Calculated properties

| formula | case | method | remark | result |
|---|---|---|---|---|
| bare NiAl(110) | reaction [C6H6N]* + HfCl4 → Cl* + [C6H6N]HfCl3 at a full inhibitor layer of aniline (bound by aniline → C6H6N* + ½ H2; 4.3 per nm²), less one molecule per cell,, 0.92 nm² cell, gas at 10 Pa | transition-state theory on r²SCAN+rVV10 | not checked against measurements; with estimated vibrations | log10(A_des / s⁻¹) for the gaseous product at 250 °C 18.6 |
| a-Ta₂O₅ slab with 4.7 surface OH per nm² | reaction [C2H5O]* + MoCl5 → Cl* + [C2H5O]MoCl4 at a full inhibitor layer of ethanol (bound by EtOH + OH* → C2H5O* + H2O; 4.7 per nm²), supercell area 1.27 nm², p_gas = 10 Pa | transition-state theory on r²SCAN+rVV10 | not checked against measurements; in the adsorbed product the ligand only bridges to the surface; one patch of a glass that a learned potential made; the slab has a lower form; with estimated vibrations | log10(A_des / s⁻¹) for the gaseous product at 400 °C 18.9 |